| formula | space group | functional | result |
|---|---|---|---|
| AgCu<sub>8</sub>In<sub>3</sub> | No. 160 | DFT-r2SCAN | volume per atom 14 Å3/atom |
| PtNiGeSi | No. 6 | DFT-PBEsol | heat of formation -0.6 eV atom⁻¹ |